bilayer of α-In2Se3 (fourfold side up) on α-In2Se3 (fourfold side down) in AbBcA AcBbA stacking, under -2% biaxial strain, stacking listed bottom to top, anions in uppercase
functional: LDA
remark: not checked against measurements; a layer's own planes slip at some shifts, so it may keep its form only by symmetry
total energy relative to the AbBcA BaCcB stacking: 89.51 meV per unit cell
spacing of the atomic planes bounding the van der Waals gap: 3.703 Å